When BeZnSiGeAs4 (space group P1) is calculated with r2SCAN, the conduction-band effective mass is 0.34 mₑ. When MgVN2 (space group R-3m) (spins ferromagnetic) is calculated with r2SCAN, the net spin moment is 0.2 μB per atom. We ran r²SCAN+D3(BJ) on C₆N₄ (space group P2₁/c) ((010) biaxial strain, ε = -0.8%) and found that its volume per atom is 15 Å3/atom. We ran r2SCAN on C₄H₁₂CuN₂O₄ (space group P2₁/c) (under 2 GPa) and found that its conduction-band effective mass is 4.38 mₑ.